At the r²SCAN+rVV10 level, In3ZnAsS4 in P1 shows a modulus of rigidity of 20 GPa and an E-modulus of 51 GPa.
At the r2SCAN level, the Zn3CuLuCaAs4 (01-13) surface in P3m1 shows a surface energy σ of 0.60 J/m^2.